[r2SCAN] GaAl₆P₇ in R3m: formation energy from the elements = -0.72 eV/atom